Computed values

## lithium calcium aluminum oxide LiCa₂AlO₄ [I4̄2m]
AM05 results
harmonic mean of the directional hole effective masses: 5.632 mₑ